Simulation summary

| Crystal | Symmetry | Functional | Energy of formation [eV per atom] |
|---|---|---|---|
| PdBaS₃ | P6₃/mmc | optB86b-vdW | -1.03 |